{"compound": "tetragonal TiTa2Fe4IrSn3", "space_group": "I-4m2, tetragonal", "method": "GGA-PBEsol", "density [g/cm³]": 11.61, "states at Fermi level [per eV per atom]": 0.37}
{"compound": "hexagonal FrWCl7", "space_group": "P63/mmc, hexagonal", "method": "r²SCAN", "density [g/cm³]": 3.10, "energy above competing phases [meV/atom]": 87}
{"compound": "trigonal NiGe6", "space_group": "P-3m1, trigonal", "method": "r²SCAN", "density [g/cm³]": 6.07, "energy above competing phases [meV/atom]": 107, "cohesive energy [eV/atom]": 3.96, "states at Fermi level [per eV per atom]": 0.29}
{"compound": "orthorhombic Cu2AuGe", "space_group": "Pmma, orthorhombic", "method": "r²SCAN", "density [g/cm³]": 10.40, "energy above competing phases [meV/atom]": 32, "states at Fermi level [per eV per atom]": 0.24}
{"compound": "tetragonal Lu13Co18H24", "space_group": "P4/mmm, tetragonal", "method": "r²SCAN", "density [g/cm³]": 9.31, "energy above competing phases [meV/atom]": 39, "cohesive energy [eV/atom]": 4.06, "states at Fermi level [per eV per atom]": 0.35}
{"compound": "tetragonal W2ReSi", "space_group": "P42/mmc, tetragonal", "method": "r²SCAN", "density [g/cm³]": 16.56, "energy above competing phases [meV/atom]": 182, "cohesive energy [eV/atom]": 7.03, "states at Fermi level [per eV per atom]": 0.46}
{"compound": "orthorhombic ordered Ba0.5Sr1.5Si", "space_group": "Pmn21, orthorhombic", "method": "SCAN", "density [g/cm³]": 3.69}
{"compound": "manganosite (MnO)", "method": "r2SCAN+U", "density [g/cm³]": 5.38, "energy above competing phases [meV/atom]": -60, "experiment": "density 5.4 g/cm³ (298 K)"}